First-principles data

compound	space group	theory	result
triclinic Cs2Hg3Ge2S8	P-1	r2SCAN+rVV10	dNN(Ge–S) 2.22 Å; dNN(Hg–S) 2.35 Å; dNN(Cs–S) 3.54 Å
La3NiPd2Sn3	P-62m	PBEsol + spin-orbit coupling	resistivity at room temperature with current parallel to a 62 micro-ohm cm; electrical resistivity along the c axis at room temperature 27 micro-ohm cm